First-principles data

r2SCAN predicts that a Zn atom (bonded to 4 O; 2.42 Å from the defect) at an O vacancy with one H 2.2 Å away (charge -1; as H on metal; the missing O was bonded to 1 Ga and 3 Zn; the metals nearest to the vacant site are Ga at 1.5 Å, Zn at 1.7 Å, Zn at 1.8 Å, Zn at 2.0 Å and Ga at 3.3 Å) in amorphous Ga-Zn oxide (Ga:Zn = 1:1) (remark: such values missed their lab check; a learned potential made the glass; metals trap two of the electrons) has a quadrupole coupling C_Q of ⁶⁷Zn of 20.2 MHz and a field-gradient asymmetry η of 0.71.
r2SCAN gives Si3Ge (P-4m2) doped with bismuth to 1.9×10²⁰ cm⁻³ (0.521% of the silicon sites) (ordered alloy, periodic neutral dopants, site beside 2 Si and 2 Ge, undoped r2SCAN lattice, site symmetry mm2, no SOC) (remark: not checked against measurements; another form is close in energy, and other methods may prefer it; the sampled k-points may miss some valleys) a Fermi level above the conduction band edge (undoped host with as many electrons in jellium) of 0.225 eV.
r²SCAN ΔSCF on r²SCAN+rVV10 geometries gives an N atom (in C8H26N4Sn; bonded to 2 C and Sn; accepting an H bond from O) of reacted Sn(NMe2)4 (turned into C8H26N4Sn (with H2 from the slab, on Ge)) on Si0.5Ge0.5(100) slab with one Si-bound OH and one Ge-bound H per dimer, alternating between the two sides of the row (adsorbed at a surface density of 0.82 × 10¹⁴ per cm²) (remark: not checked against measurements; one random arrangement of the alloy; other products may be lower) a core-level N 1s binding-energy shift (relative to N bonded to 2 C and Sn in gaseous Sn(NMe2)4) of -0.46 eV, an initial-state part of the N 1s shift (relative to N bonded to 2 C and Sn in gaseous Sn(NMe2)4) of 0.94 eV and a final-state (screening) part of the N 1s shift (relative to N bonded to 2 C and Sn in gaseous Sn(NMe2)4) of -1.40 eV.
HSE06 predicts that defect complex V_O + 2 F near the heterointerface of an amorphous HfO2 film on amorphous InGaZnO4 (a-HfO2 side of interface 1, d = 5.7 Å) (remark: one site in one model; a lower structure may be missing; includes a wider rearrangement of the stack; not checked against measurements) has a binding energy (positive if bound) relative to 2 separate atoms of interstitial F 5.5 Å into the amorphous HfO2 (Fermi level at the VBM of amorphous InGaZnO4) of 3.98 eV.
RPBE on r²SCAN geometries gives the point defect Sb_Al in nickel monoaluminide [No. 221] (element-rich limits at μ_i = μ_i(pure element) or where a vacancy formation energy reaches zero, other compounds neglected) (remark: not checked against measurements) a solution energy (Ni-rich, Sb from bulk Sb) of 0.74 eV and a solution energy (Al-rich, Sb from bulk Sb) of 1.78 eV.
LAK on r²SCAN geometries predicts that an In atom (bonded to 6 O at 2.10 to 2.30 Å) in amorphous indium zinc oxide with an atomic In:Zn ratio of 1:5 (no defects, quench #3) (remark: such values missed their lab check, which had only other elements; a learned potential made the glass) has a quadrupole coupling C_Q of ¹¹⁵In of 121 MHz.
harmonic transition-state theory on rev-vdW-DF2 predicts that the reaction AlCpCl2* → AlCl2* + (Cp)* on Al-terminated Ni2Al3(10-11) (remark: this method missed its lab check on barriers) has a log10 of the forward rate constant in s⁻¹ (200 °C) of 8.5, a log10 of the forward rate constant in s⁻¹ (300 °C) of 8.9, a log10 of the forward rate constant in s⁻¹ (400 °C) of 9.2, a log10 of the backward rate constant in s⁻¹ (300 °C, per site at unit coverages) of 7.3 and a log10 of the reaction probability per collision from the gas (300 °C) of 0.0.
harmonic transition-state theory on optB88-vdW//rev-vdW-DF2 gives the reaction Ni(CH2CHCH2)(Cp)* → Ni(cyclo[CCHCHCHCH])(CH2CHCH2)* + H* on Ni/Si-terminated NiSi(111) precovered with 5.2 Cl per nm² (1.16 nm² cell) (remark: the same calculation in rev-vdW-DF2 missed its lab check on clean surfaces' barriers; the layer rearranges into a higher form than its reference, and a lower one may exist; the search may have missed a lower arrangement of the layer; may be too fast, as any rise to the separated fragments isn't counted) a log10 of the forward rate constant in s⁻¹ (200 °C) of 0.8, a log10 of the forward rate constant in s⁻¹ (300 °C) of 2.7, a log10 of the forward rate constant in s⁻¹ (400 °C) of 4.0 and a log10 of the reaction probability per collision from the gas (300 °C, if the layer doesn't block it) of -7.1.
r²SCAN+rVV10 predicts that the reaction C2H4(g) → C2H4* (addition to dangling bonds; one C atom bonds to each site) at two top atoms that face each other across a trough (bare C and bare C) on (110) surface of diamond covered with hydrogen except at the reaction site (slab model with a 1.07 nm² lateral cell) (remark: this method missed its lab check on barriers) has an activation barrier (from the adsorbed state) of 0.33 eV, a transition-state energy (relative to the separated reactants) of 0.15 eV, a reverse barrier of 3.70 eV and an overall barrier (largest rise from any state to a later one) of 0.33 eV.
optB88-vdW//rev-vdW-DF2 gives the reaction SiH2I2* → SiH2I* + I* on Si-terminated IrSi(011) (axes b < a < c) precovered with 8.3 I per nm² (1.57 nm² cell) (remark: not checked against measurements; the layer rearranges into a higher form than its reference, and a lower one may exist; an adsorbed state may be short-lived) a reaction energy (each species adsorbed separately) of 1.56 eV.
ωB97X-D3(BJ) gives the pre-reaction complex of the gas-phase abstraction Hf(N(CH3)2)4 + OH → Hf(CH3NCH2)(N(CH3)2)3 + H2O (doublet state) a C-H distance (bond that the reaction breaks) of 1.10 Å, a C-H Mayer bond order (bond that the reaction breaks) of 0.94, a O-H distance (bond that the reaction forms) of 2.43 Å and a O-H Mayer bond order (bond that the reaction forms) of 0.00.
PBEsol predicts that Mg/Nb co-substituted Pca2₁ Hf0.5Zr0.5O2 (Mg on 6.25% of cation sites, Nb on 12.5% of cation sites) (σ = 0, single SQS configuration, Hf13Zr13Nb4Mg2O64) (remark: not checked against measurements) has a lattice constant a of 5.230 Å, a lattice constant b of 5.005 Å and a lattice constant c of 5.039 Å.